Simulation summary

With PBE+D3, we obtain for the (010) surface of Al2B3P5 [Cm] (6.8 Å film) an ionization potential of 5.5 eV.

With HSE06@PBE, we obtain for an AgBi₂S₃Br(010) slab [P2₁/m] (d_slab = 4.0 Å) an ionization potential of 6.0 eV.

Calculations on CuPt-ordered Ga₂PAs with HSE06@PBE yield a calculated smallest direct gap of 1.490 eV. In the lab, GaP0.5As0.5 (alloy, F-43m) shows a smallest direct gap of 2.04 eV (polycrystal, 1e+17 carriers per cm³, 300 K, electroreflectance).

With DFT-PBEsol, we obtain for the (110) surface of TiRhCoAl [P4mm] (4.2 Å film) a mean distance to the nearest neighbour of 2.417 Å, a distance between the film's outermost nuclei of 2.351 Å and a shortest distance between two atoms of 2.342 Å.

Calculations on the (010) surface of InGaN2 [Cm] (5.0 Å film) with DFT-PBEsol yield a surface energy of 1.7 J/m².

With PET-OMat-S (machine-learned potential), we obtain for the (010) surface of Mg2CdHgTe4 [Cm] (7.0 Å film) a surface energy of 0.2 J/m².

Calculations on a 2D sheet of platinum disulphide (PtS₂) [P3̄m1] (1 monolayer) with optB88-vdW yield an electron affinity of 4.5 eV.

With DFT-PBE, we obtain for MnFe₆ [C2/m] (remark: doubtful) a lattice constant a of 10.95 Å, a lattice constant b of 2.470 Å, a lattice constant c of 6.089 Å, a density of 8.503 g/cm³, a mean distance to the nearest neighbour of 2.424 Å and a β of the conventional cell of 112.3 °.